First-principles data

[r2SCAN meta-GGA] Zr6AgAu (space group I4/mmm): shear modulus = 46.8 GPa, Young's modulus = 123 GPa, Poisson ratio = 0.31, density = 8.20 g/cm³, hydrostatic bulk modulus = 110 GPa, universal anisotropy index = 1.1
[r²SCAN+rVV10] BaHgS2 (space group Pmc21): shear modulus = 19.6 GPa, Young's modulus = 50.9 GPa, Poisson ratio = 0.30, density = 6.01 g/cm³, hydrostatic bulk modulus = 42.4 GPa, universal anisotropy index = 0.20 [lab value: density 5.92 g/cm³ (measured density)]
[r2SCAN meta-GGA] ScZr2Ru4Ga (space group R-3m): shear modulus = 77.4 GPa, Young's modulus = 204 GPa, Poisson ratio = 0.32, density = 9.08 g/cm³, hydrostatic bulk modulus = 187 GPa, universal anisotropy index = 0.17
[r²SCAN+rVV10] C10H14MnN8O2 (space group P-1): shear modulus = 6.7 GPa, Young's modulus = 17.4 GPa, Poisson ratio = 0.30, density = 1.62 g/cm³, hydrostatic bulk modulus = 12.6 GPa, universal anisotropy index = 2.9